First-principles data

Compound	Space group	Case	Functional	Remark	Result
monoclinic zirconium dioxide	No. 14	Al_Zr–Ge_Zr pair, in its lowest form at each charge	HSE06	not checked against measurements	lowest principal value of the elastic dipole (positive if it expands the crystal) (charge -3, Fermi level at the valence band top) -5.3 eV; middle principal value of the elastic dipole (positive if it expands the crystal) (charge -3, Fermi level at the valence band top) 2.5 eV; highest principal value of the elastic dipole (positive if it expands the crystal) (charge -3, Fermi level at the valence band top) 18.5 eV
monoclinic HfO2	P21/c	vacancy of Hf next to a vacancy of O, on the O site with 3 Hf neighbours at a mean 2.08 Å, net spin 0 μB at charge -2 and 1 μB at charge -3, in a metastable form at charge -2	DD-r2SCAN	such values missed their lab check	relaxation energy (charge -2, from the geometry of charge -3) 1.26 eV; Huang Rhys factor (charge -2, from the geometry of charge -3) 41; effective phonon energy (charge -2, along the -2/-3 configuration coordinate) 26 meV; relaxation energy (charge -3, from the geometry of charge -2) 1.17 eV; Huang Rhys factor (charge -3, from the geometry of charge -2) 39; effective phonon energy (charge -3, along the -2/-3 configuration coordinate) 25 meV
diamond cubic silicon	-	Au_Si–Ge_Si pair, net spin 3 μB at charge 0 and 2 μB at charge -1, in a metastable form at charge -1	DD-r2SCAN	the spin is unsure; the pair isn't bound at some charges; such values missed their lab check	emission width at 0 K (electron capture at charge 0) 0.10 eV; emission width at 0 K (hole capture at charge -1) 0.11 eV
bare Mo(110)	-	O atom (bonded to 3 Mo of the surface; one of 2 alike) of reacted SO2 (split into 2 × O (on Mo) and S (on Mo)), coverage 0.89 per nm²	r2SCAN+rVV10	other products may be lower	shortest bond length O-Mo (to the surface) 1.99 Å; longest bond length O-Mo (to the surface) 2.06 Å; height above the adsorbate-free surface's top heavy atom 1.2 Å
bare α-quartz SiO2(0001), dangling bonds closed as Si–O–Si bridges	-	etch step (*O)2SiF2 + HF(g) + HF(g) → (*O)SiF3 + *OH + HF(g) (HF breaking the Si-O back bond, with a second HF as the proton's relay; once the site has reacted with 2 HF), 1.44 nm² cell	HSE06-D3(BJ)//r2SCAN+rVV10	not checked against measurements	co-adsorption energy of both molecules before reaction (negative if bound) -0.70 eV; reaction energy (from the separated reactants to the separated products) -0.24 eV; reaction energy (from the separated reactants to the separated products, at the best site found) -0.50 eV; reaction energy (from the separated reactants to the adsorbed products, before desorption) -0.56 eV
an O vacancy near the interface of orthorhombic HfO2(100) on amorphous SiO2	-	5.8 Å into the orthorhombic HfO2 from interface 1, at a site bonded to 3 Hf	HSE06	one site in one model; this method missed its lab check	transition level above valence band of orthorhombic HfO2 (-1/-2) 5.33 eV; transition level below conduction band of orthorhombic HfO2 (-1/-2) 0.70 eV; transition level above valence band of amorphous SiO2 (-1/-2) 5.92 eV; transition level below conduction band of amorphous SiO2 (-1/-2) 1.55 eV
bare β-Ga2O3 (010) surface	-	F atom (bonded to Mo, and to Ga of the surface; one of 3 alike) of intact adsorbed MoF6, coverage 0.73 per nm²	HSE06 ΔSCF on r2SCAN+rVV10 geometries	not checked against measurements; the surface is metastable, as it has a lower form; partly dissociated, with a bond stretched by over 18%; at best metastable, as a reacted form is lower; a bond of the surface opens	core-level F 1s binding-energy shift (relative to F bonded to Mo in gaseous MoF6) -2.21 eV
ZrSiO4	I41/amd	Ru on Si's site	G0W0 from r2SCAN + r2SCAN relaxation energies	less sure for a partly filled d or f shell; an unsure finite-size correction; the carriers may be the host's own; a charge may not be stable; the host's gap may be too narrow; not converged with the cell's size; not checked against measurements	transition level above valence band (-3/-4) 6.54 eV
wurtzite AlN	P63mc	Be on Al's site next to a vacancy of N, charge +2, Cs symmetry, atom: the defect's Be, with 3 N as neighbours	r2SCAN	-	on-site force constant (stiffest axis, with all other atoms held) 15.8 eV/Å²; on-site force constant (middle axis, with all other atoms held) 14.9 eV/Å²; on-site force constant (softest axis, with all other atoms held) 10.2 eV/Å²
fluorinated α-phase Al2O3(0001) with 10.2 F per square nanometre	-	reaction Al(OiPr)* + 2 F* → Al vacancy + AlF2(OiPr)(g) at a top Al atom (originally bonded to 3 F and 3 O), in a rebuilt form of the surface, 1.37 nm² cell	r2SCAN+rVV10	not checked against measurements; the surface has many rebuilt forms, and lower ones may exist	desorption energy of the etch product 5.94 eV
rutile TiO2 with 2 Ti replaced by Ga and 1 by Mo in a supercell of 16 formula units	-	lowest arrangement found, stress-free, space group Fmm2, the ideal rutile cell's axes a ≤ b	LDA	not checked against measurements; functionals disagree on whether it's polar; the cell is polar, so this may be a frozen ferroelectric's response; undoped rutile TiO2 comes out much too soft; includes local shifts around the defects	ionic polarization from formal charges 2.8 μC/cm²
amorphous ternary oxide containing indium and gallium in a mole ratio of 1 to 5	-	Ga atom (bonded to 4 O; 3.88 Å from the defect) at an O vacancy holding one H (charge +1; as H on metal; the missing O was bonded to 1 In and 2 Ga; nearest metals Ga at 1.8 Å, In at 2.3 Å, Ga at 3.0 Å, Ga at 3.6 Å and Ga at 3.7 Å)	r2SCAN	such values missed their lab check; a learned potential made the glass; includes a lasting rearrangement of the glass; the sign means little, as η is near 1	quadrupole coupling C_Q of ⁷¹Ga 17.2 MHz; field-gradient asymmetry η 0.92